Calculated properties

With B3LYP-D4/C-PCM with no outer waters, we obtain for [WF3(OH)3]²⁻(aq) (octahedral structure, 2S + 1 = 3) a minimum bond length r_min(W–F) of 2.041 Å, a greatest distance from W to a bonded F atom of 2.054 Å, a shortest W–O(hydroxo) bond distance of 1.994 Å and a longest W–OH bond of 2.020 Å.